formula	functional	remark	lowest hopping diffusion barrier [eV]	adatom–surface atom exchange barrier, E_ex [eV]
a single Cu adatom on Cu(100) with W in a quarter of its top layer	RPBE	not checked against measurements; the search for paths was incomplete; a lower route may have been missed; a lower site may have been missed; the added element's arrangement is assumed	0.483	0.079